{"compound": "alpha-yttrium dicarbide", "system": "point defect Mo_Y, 1 in 16", "method": "WC", "remark": "doubtful: it includes the strain energy of another functional's geometry", "substitution energy [eV]": 3.67}
{"compound": "Ca2RhPt3Si4", "space_group": "C222", "system": "Hf substituting for Ca, 1 in 6", "method": "GGA-PBEsol", "substitution energy [eV]": 0.68}
{"compound": "RaBiO2I", "space_group": "C2/c", "system": "F substituting for O, 1 in 12", "method": "GGA-PBEsol", "substitution energy [eV]": 0.00}
{"compound": "Cr1 Mo2 N4 Nb1", "space_group": "P3m1", "system": "point defect F_N (next to 6 Mo), 1 in 16", "method": "r²SCAN", "substitution energy [eV]": 0.84}
{"compound": "Co1 Ti2", "space_group": "Fd-3m", "system": "point defect Nb_Ti (6-fold site), 1 in 16", "method": "HSE", "substitution energy [eV]": 0.39}
{"compound": "Al1 Pd2 Pt1", "space_group": "I4/mcm", "system": "point defect Mn_Pt, 1 in 8", "method": "r²SCAN", "substitution energy [eV]": -0.14}
{"compound": "Hg1 S4 Te2 Zn5", "space_group": "R3", "system": "point defect Cl_S (site 1 of 2), 1 in 8", "method": "MACE-MPA-0 (machine-learned potential)", "substitution energy [eV]": -0.21}
{"compound": "C6 Nb3 Si2 W1", "space_group": "P3m1", "system": "point defect Ga_Si (site 1 of 2), 1 in 6", "method": "PET-MAD-S 1.6 (machine-learned potential)", "substitution energy [eV]": 0.56}